Calculated properties

HSE12s+SOC predicts that monoclinic Ca₂La₂Pd₂CuAg (space group Cm) (at 0.5 GPa) has a calculated band gap of 0.00 eV.